{"formula": "TiCr₂AlC₂", "sg": "#194", "case": "-1% uniaxial strain parallel to [0001]", "xc": "HISS", "DOS near EF (about ±0.4 eV) [states/eV per atom]": 0.186, "spin polarisation near the Fermi level [%]": -13.30, "largest atomic spin magnetic moment [Bohr magnetons]": 2.307}
{"formula": "V₃W₅", "sg": "#229", "case": "+2.4% uniaxial strain parallel to [111]", "xc": "DFT-r2SCAN", "a [Å]": 6.214, "calculated density [g/cc]": 14.85, "average nearest-neighbor distance ⟨dNN⟩ [Å]": 2.671, "min. V–1NN distance [Å]": 2.671, "d_max from V to its first coordination shell [Å]": 2.748, "average transverse strain [%]": -0.835}
{"formula": "Na₃RuF₇", "sg": "#8", "xc": "DFT-HSE06", "largest atomic spin magnetic moment [Bohr magnetons]": 1.388}
{"formula": "IrPtCo₆Si₄", "sg": "#6", "case": "(001) plane strained biaxially by -1%", "xc": "PBEsol+DMFT", "largest long-lived d-shell local moment in the paramagnetic state [Bohr magnetons]": 0.349, "largest unscreened (instantaneous) d-shell local moment [Bohr magnetons]": 1.412, "quasiparticle mass renormalisation": 1.525}
{"formula": "AgCu7", "sg": "Fm-3m", "xc": "DFT-r2SCAN", "B0 [GPa]": 151}
{"formula": "Ta₂Te₃", "sg": "#12", "xc": "r2SCAN+D3(BJ)", "DOS near EF (about ±0.2 eV) [states/eV per atom]": 0.334}
{"formula": "InNF", "sg": "#12", "xc": "rVV10", "remark": "doubtful", "lattice parameter c [Å]": 9.702}
{"formula": "ZrSn2PtS8", "sg": "P3m1", "xc": "r2SCAN+rVV10", "hole effective mass (harmonic mean over directions) [m_0]": 2.202}